DFT results

stibnite Sb2S3, S-site Sn (Sn_{S}), at the 4c position, 3 × Sb at ⟨d⟩ = 2.75 Å
functional: r2SCAN+rVV10
distance from the Sn atom to its nearest neighbour, S (charge 0): 2.60 Å
displacement of the Sn atom from the lattice site (charge 0): 0.74 Å
distance from the Sn atom to its nearest neighbour, Sb (charge -2): 2.83 Å
displacement of the Sn atom from the lattice site (charge -2): 0.27 Å